First-principles data

Calculations on the reaction Y(MeCp)3 → C18H20Y* + H* (by C-H scission, on the surface's metal atoms; Y(MeCp)3 = tris(methylcyclopentadienyl)yttrium) at a full inhibitor layer of aniline (bound by aniline → C6H6N* + ½ H2; 4.5 per nm²), less one molecule per cell, on clean TiN (100) facet (1.78 nm² cell, gas at 10 Pa) with transition-state theory on r2SCAN+rVV10 (remark: not checked against measurements; a higher saddle may lie on the way; no saddle was found; the products lie above the transition state; with estimated vibrations) yield a log10 of the reactive sticking coefficient at 250 °C of -12.4.